Simulation summary

PbPuF6 in R-3m was studied in r2SCAN shifted to the HSE06 gap, where its refractive index at long wavelengths equals 1.48, its electronic permittivity equals 2.18, its refractive index at 589 nm equals 1.49, its birefringence at long wavelengths equals 0.021, its birefringence at 589 nm equals 0.022 and its Abbe number equals 37.

Rb2K3AgBr6 in C2/m was studied in r2SCAN+rVV10 shifted to the HSE06 gap, where its refractive index at long wavelengths equals 1.67, its electronic permittivity equals 2.80, its refractive index at 589 nm equals 1.70, its birefringence at long wavelengths equals 0.014, its birefringence at 589 nm equals 0.016 and its Abbe number equals 35.

manganese titanate in Cmcm was studied in r2SCAN+U shifted to the HSE06 gap, where its refractive index at long wavelengths equals 1.88, its electronic permittivity equals 3.52, its refractive index at 589 nm equals 1.93, its birefringence at long wavelengths equals 0.160, its birefringence at 589 nm equals 0.171 and its Abbe number equals 25. When MnTiO3 (pyrophanite) is measured, the refractive index is 2.48 (at 589 nm, single listed index). When MnTiO3 (pyrophanite, R-3) is measured, the size of the birefringence is 0.27 (at 589 nm).

Within r2SCAN+rVV10 shifted to the HSE06 gap, NbCl4F in P-1 is found to have a refractive index at long wavelengths of 1.98, an electronic permittivity of 3.94, a refractive index at 589 nm of 2.09, a birefringence at long wavelengths of 0.213, a birefringence at 589 nm of 0.266 and a Abbe number of 12.

AgCrO2F2 in P2_1/m was studied in r2SCAN+U shifted to the HSE06 gap, where its refractive index at long wavelengths equals 2.50, its electronic permittivity equals 6.25, its refractive index at 589 nm equals 3.43, its birefringence at long wavelengths equals 1.120, its birefringence at 589 nm equals 2.411 and its onset of direct absorption at 1 per μm equals 1.90 eV.

Within r2SCAN shifted to the HSE06 gap, NaTlTcF6 in P-31c is found to have a refractive index at long wavelengths of 1.56, an electronic permittivity of 2.44, a refractive index at 589 nm of 1.58, a birefringence at long wavelengths of 0.001, a birefringence at 589 nm of 0.002 and a Abbe number of 41.

Within r2SCAN shifted to the HSE06 gap+SOC, Bi3InSe6 in P2_1/m is found to have a refractive index at long wavelengths of 3.75, an electronic permittivity of 14.0, a refractive index at 589 nm of 4.60, a birefringence at long wavelengths of 0.300, a birefringence at 589 nm of 0.396 and an onset of direct absorption at 1 per μm of 1.11 eV.

Within r2SCAN shifted to the HSE06 gap, double perovskite NaLa2TaO6 is found to have a refractive index at long wavelengths of 2.00, an electronic permittivity of 3.98, a refractive index at 589 nm of 2.03, a birefringence at long wavelengths of 0.046, a birefringence at 589 nm of 0.049 and a Abbe number of 40.

Ca2MnGaS5 in Cmc2_1 was studied in r2SCAN shifted to the HSE06 gap, where its refractive index at long wavelengths equals 2.61, its electronic permittivity equals 6.82, its refractive index at 589 nm equals 2.12, its birefringence at long wavelengths equals 0.427, its birefringence at 589 nm equals 0.611 and its onset of direct absorption at 1 per μm equals 1.42 eV.

Within r2SCAN shifted to the HSE06 gap, lithium zinc germanate in Pmn2_1 is found to have a refractive index at long wavelengths of 1.73, an electronic permittivity of 2.98, a refractive index at 589 nm of 1.75, a birefringence at long wavelengths of 0.017, a birefringence at 589 nm of 0.019 and a Abbe number of 45.

Li2BaPu2O7 in I4/mmm was studied in r2SCAN shifted to the HSE06 gap, where its refractive index at long wavelengths equals 2.14, its electronic permittivity equals 4.59, its refractive index at 589 nm equals 2.24, its birefringence at long wavelengths equals 0.028, its birefringence at 589 nm equals 0.009 and its onset of direct absorption at 1 per μm equals 2.77 eV.

Within r2SCAN+rVV10 shifted to the HSE06 gap, K4HCl3 in Cmmm is found to have a refractive index at long wavelengths of 1.55, an electronic permittivity of 2.41, a refractive index at 589 nm of 1.57, a birefringence at long wavelengths of 0.001, a birefringence at 589 nm of 0.002 and a Abbe number of 36.

Within r2SCAN+U shifted to the HSE06 gap, BaMnNpO5 in C2/c is found to have a refractive index at long wavelengths of 2.13, an electronic permittivity of 4.53, a refractive index at 589 nm of 2.27, a birefringence at long wavelengths of 0.146, a birefringence at 589 nm of 0.184 and an onset of direct absorption at 1 per μm of 2.72 eV.

Within r2SCAN+rVV10 shifted to the HSE06 gap, (I2)(AsF6) in C2/m is found to have a refractive index at long wavelengths of 2.00, an electronic permittivity of 4.01, a refractive index at 589 nm of 2.38, a birefringence at long wavelengths of 0.716, a birefringence at 589 nm of 1.454 and an onset of direct absorption at 1 per μm of 1.62 eV.

Within r2SCAN shifted to the HSE06 gap, PaAmO4 in P4/mmm is found to have a refractive index at long wavelengths of 2.32, an electronic permittivity of 5.38, a refractive index at 589 nm of 2.45, a birefringence at long wavelengths of 0.031, a birefringence at 589 nm of 0.042 and an onset of direct absorption at 1 per μm of 2.77 eV.

SrNiF6 in R-3m was studied in r2SCAN+U shifted to the HSE06 gap, where its refractive index at long wavelengths equals 1.75, its electronic permittivity equals 3.06, its refractive index at 589 nm equals 1.80, its birefringence at long wavelengths equals 0.068, its birefringence at 589 nm equals 0.076 and its Abbe number equals 20.